Task: estimate the r2SCAN meta-GGA result for BaCu2TiS4 (#23).
Answer: m_h* (∥ c) 0.41 m0, hole effective mass along b 0.57 m0 and effective hole mass parallel to a 1.6 m0

Task: estimate the r2SCAN meta-GGA result for Li3UV2S6 (#12).
Answer: hole effective mass along b 2.3 m0, hole effective mass m_h* at 7° from the (100) normal 2.4 m0 and m_h* (7° from c) 6.3 m0

Task: estimate the r2SCAN+rVV10 result for Li2SmHoTe4 (#10).
Answer: hole effective mass perpendicular to the bc plane 0.26 m0, m_h* (∥ c) 1.2 m0 and hole effective mass along b 1.3 m0

Task: estimate the r2SCAN meta-GGA result for Cu2ZnTiS4 (I-42m).
Answer: hole effective mass m_h* in the (001) plane 1.8 m0 and m_h* (∥ c) 8.6 m0

Q: What does r2SCAN+rVV10 give for CsTl2AsCl6 (#148)?
A: The hole effective mass m_h* in the (001) plane is 3.3 m0 and the m_h* (∥ c) is 3.8 m0.

Q: What does r2SCAN meta-GGA give for TlCuPu2S4 (#63)?
A: The effective hole mass parallel to a is 1.9 m0, the m_h* (∥ c) is 2.4 m0 and the hole effective mass along b is 24 m0.

Task: estimate the r2SCAN+rVV10 result for C10H12Cu2N10O2 (P21/c).
Answer: m_h* (2° from c) 11 m0 and hole effective mass along b 34 m0

Q: What does r2SCAN+rVV10 give for KTlB2Cl8 (R-3)?
A: The hole effective mass m_h* in the (001) plane is 8.4 m0 and the m_h* (∥ c) is 4.9 m0.

Task: estimate the r2SCAN+rVV10 result for Na3CeSc3Se8 (#166).
Answer: hole effective mass m_h* in the (001) plane 0.71 m0 and m_h* (∥ c) 9.7 m0

Q: What does r2SCAN+rVV10 give for Rb2Pm2PaS6 (#12)?
A: The effective hole mass parallel to a is 18 m0 and the hole effective mass along b is 26 m0.

Task: estimate the r2SCAN+rVV10 result for In4I3Cl (#65).
Answer: effective hole mass parallel to a 0.18 m0, m_h* (∥ c) 0.22 m0 and hole effective mass along b 0.40 m0

Q: What does r2SCAN+U give for NaFe(PO4)F (#60)?
A: The m_h* (∥ c) is 19 m0 and the effective hole mass parallel to a is 38 m0.